Simulation summary

Q: What does r2SCAN+rVV10 give for CsTl4I5 (P4/m)?
A: The mass per unit volume is 6.83 g/cc, the E_compound − E_competing phases is 17 meV atom⁻¹ and the cohesive energy Ec is 2.67 eV per atom.

Q: What does r2SCAN meta-GGA give for LaRh₂B₂ (Fddd)?
A: The mass per unit volume is 8.06 g/cc, the cohesive energy Ec is 6.20 eV per atom and the electronic density of states at the Fermi level N(EF) is 0.38 per eV per atom.

Task: estimate the r2SCAN meta-GGA result for pyrite-type MgTe2 (Pa-3).
Answer: mass per unit volume 5.22 g/cc, E_compound − E_competing phases -6 meV atom⁻¹ and cohesive energy Ec 2.80 eV per atom

Task: estimate the r2SCAN+rVV10 result for CsKH₂ (P4/nmm).
Answer: mass per unit volume 2.55 g/cc and cohesive energy Ec 1.84 eV per atom

Task: estimate the r2SCAN+rVV10 result for Sr₃Mg₃P₄ (Cmc2₁).
Answer: mass per unit volume 3.06 g/cc, E_compound − E_competing phases 43 meV atom⁻¹ and cohesive energy Ec 3.70 eV per atom

Task: estimate the vdW-DF-cx result for LuCuTe₂ (P3m1).
Answer: mass per unit volume 7.69 g/cc and E_compound − E_competing phases 43 meV atom⁻¹

Q: What does r2SCAN+rVV10 give for Ra₃BiO₃Br₃ (P2₁/m)?
A: The mass per unit volume is 6.64 g/cc, the E_compound − E_competing phases is 34 meV atom⁻¹ and the cohesive energy Ec is 4.43 eV per atom.

Q: What does r2SCAN meta-GGA give for thallium(III) oxychloride (Pmmn)?
A: The mass per unit volume is 6.44 g/cc, the E_compound − E_competing phases is 0 meV atom⁻¹ and the cohesive energy Ec is 2.91 eV per atom.

Task: estimate the DFT (PBE) result for Cs2CrO3S (C2/m).
Answer: mass per unit volume 3.33 g/cc, E_compound − E_competing phases 5 meV atom⁻¹ and cohesive energy Ec 4.34 eV per atom

Q: What does r2SCAN meta-GGA give for NaMoS₂ (P1̄)?
A: The mass per unit volume is 4.37 g/cc, the E_compound − E_competing phases is 9 meV atom⁻¹ and the cohesive energy Ec is 4.21 eV per atom.

Task: estimate the r2SCAN+U result for Li₂Ni₃O₆ (C2/m).
Answer: mass per unit volume 4.79 g/cc and E_compound − E_competing phases 35 meV atom⁻¹

Q: What does r2SCAN+rVV10 give for SrBe₃O₄ (P6̄2c)?
A: The mass per unit volume is 3.67 g/cc, the E_compound − E_competing phases is -4 meV atom⁻¹ and the cohesive energy Ec is 6.16 eV per atom.

Q: What does DFT (PBE) give for C14 HfMn₂ (P6₃/mmc)?
A: The mass per unit volume is 11.32 g/cc, the E_compound − E_competing phases is -96 meV atom⁻¹, the cohesive energy Ec is 4.98 eV per atom and the electronic density of states at the Fermi level N(EF) is 1.20 per eV per atom.

Task: estimate the r2SCAN meta-GGA result for SrMgMn3Te5 (C2221).
Answer: mass per unit volume 5.50 g/cc and cohesive energy Ec 3.31 eV per atom

Task: estimate the DFT (PBE) result for EuIrAl₄Si₂ (P4/mmm).
Answer: mass per unit volume 5.77 g/cc, E_compound − E_competing phases -52 meV atom⁻¹, cohesive energy Ec 4.62 eV per atom and electronic density of states at the Fermi level N(EF) 0.32 per eV per atom

Q: What does r2SCAN meta-GGA give for HfTa₂Ir₂B₂ (Cmmm)?
A: The mass per unit volume is 16.76 g/cc, the E_compound − E_competing phases is 97 meV atom⁻¹, the cohesive energy Ec is 7.80 eV per atom and the electronic density of states at the Fermi level N(EF) is 0.36 per eV per atom.

Q: What does r2SCAN+rVV10 give for YMn2Ge2 (I4/mmm)?
A: The mass per unit volume is 6.40 g/cc, the E_compound − E_competing phases is -74 meV atom⁻¹, the cohesive energy Ec is 4.48 eV per atom and the electronic density of states at the Fermi level N(EF) is 0.56 per eV per atom.
As measured, it has a density of 6.63 g/cm³ (ThCr2Si2 type, powder, 293 K, from lattice constants, neutron diffraction).

Task: estimate the r2SCAN meta-GGA result for NiIr₄ (I4/m).
Answer: mass per unit volume 20.23 g/cc, E_compound − E_competing phases 16 meV atom⁻¹, cohesive energy Ec 6.62 eV per atom and electronic density of states at the Fermi level N(EF) 1.02 per eV per atom

Task: estimate the r2SCAN meta-GGA result for Na₄FeO₃ (Cm).
Answer: mass per unit volume 2.97 g/cc, E_compound − E_competing phases 84 meV atom⁻¹ and cohesive energy Ec 3.59 eV per atom
Experimentally, Na4FeO3 (Cc) has a density of 2.75 g/cm³ (single crystal).

Q: What does r2SCAN meta-GGA give for sodium strontium orthoborate (P2₁/c)?
A: The mass per unit volume is 3.86 g/cc, the E_compound − E_competing phases is -32 meV atom⁻¹ and the cohesive energy Ec is 5.69 eV per atom.
As measured, it has a density of 3.824 g/cm³ (X-ray density, powder X-ray diffraction).

Task: estimate the r2SCAN meta-GGA result for Na₂AuO (Pnnm).
Answer: mass per unit volume 6.28 g/cc, E_compound − E_competing phases 52 meV atom⁻¹ and cohesive energy Ec 3.09 eV per atom

Q: What does r2SCAN meta-GGA give for K₂NaAgF₆ (Fm3̄m)?
A: The mass per unit volume is 3.50 g/cc, the E_compound − E_competing phases is -15 meV atom⁻¹ and the cohesive energy Ec is 3.44 eV per atom.

Task: estimate the r2SCAN meta-GGA result for Zn₂GeS₄ (I4̄).
Answer: mass per unit volume 3.81 g/cc, E_compound − E_competing phases 19 meV atom⁻¹ and cohesive energy Ec 3.38 eV per atom

Q: What does r2SCAN meta-GGA give for La₄Y₈Pd₂In₃ (I4/mmm)?
A: The mass per unit volume is 5.94 g/cc, the E_compound − E_competing phases is 45 meV atom⁻¹, the cohesive energy Ec is 4.22 eV per atom and the electronic density of states at the Fermi level N(EF) is 0.70 per eV per atom.